{"formula": "F8Mg3Pb", "sg": "Cmmm, No. 65", "xc": "PET-MAD-S 1.6 (machine-learned potential)", "lowest optical phonon at the zone centre (negative if imaginary) [cm⁻¹]": -129.4}
{"formula": "AlCuNbRu", "sg": "Pmmm, No. 47", "case": "(001)-plane biaxial strain: +2.4%", "xc": "MACE-MPA-0 (machine-learned potential)", "remark": "doubtful: it relaxed to a cell whose proportions differ from the given one's by over 8%", "energy relative to the unstrained cell [meV/atom]": 18.95, "mean in-plane stress, positive in tension [GPa]": 8.057}
{"formula": "tin dioxide (SnO2)", "sg": "P3221, No. 154", "xc": "r2SCAN", "density [g/cm³]": 4.987, "mean distance to the nearest neighbour [Å]": 1.946, "lattice constant a [Å]": 5.275, "lattice constant c [Å]": 6.247, "shortest distance from Sn to another atom [Å]": 1.946, "lab value": "SnO2 (phase not stated): density 6950 kg/m³ (tetragonal)"}
{"formula": "Hf2O8ScTa", "sg": "I-4, No. 82", "xc": "MACE-MPA-0 (machine-learned potential)", "lowest optical phonon at the zone centre (negative if imaginary) [cm⁻¹]": 64.06}
{"formula": "Hg3SeTe2", "sg": "P3m1", "case": "-3.6% uniaxial strain along [0001]", "xc": "r²SCAN+rVV10", "energy relative to the unstrained cell [meV/atom]": 6.865, "uniaxial stress, positive in tension [GPa]": -1.760}
{"formula": "BaSrTi2O6", "sg": "P4/mmm", "case": "+2.4% biaxial strain in the (100) plane, other dimensions held", "xc": "PBE", "computed band gap [eV]": 1.61, "lab value": "Ba0.5Sr0.5TiO3 (alloy, Pm-3m): optical gap 3.2 eV (film, spin-coated at 8000 rpm on Si(100), annealed 850 C, reflectance Tauc plot)"}
{"formula": "Ag3Pt", "sg": "Pm-3m, No. 221", "xc": "PBEsol", "volume [Å³/atom]": 16.1}
{"formula": "Hf9Mn8Ni3", "sg": "I4/m, No. 87", "xc": "PBE", "largest spin moment on one atom [μB]": 1.050}
{"formula": "LuYAg6", "sg": "R-3m", "xc": "PBEsol", "energy of formation [eV/atom]": -0.22}
{"formula": "ordered Zr0.5Ti0.5O2", "sg": "Pmma, No. 51", "case": "ε_[010] = +0.75%, uniaxial", "xc": "PBEsol", "hole mass (harmonic mean over directions) [m_e]": 1.722, "energy relative to the unstrained cell [meV/atom]": 0.442, "uniaxial stress, positive in tension [GPa]": 1.735}
{"formula": "BaMgS2", "sg": "R-3m, No. 166", "xc": "MACE-MPA-0 (machine-learned potential)", "energy of formation [eV/atom]": -1.62}
{"formula": "Cd4SSe2Te", "sg": "P3m1, No. 156", "xc": "r2SCAN", "energy of formation [eV/atom]": -0.69}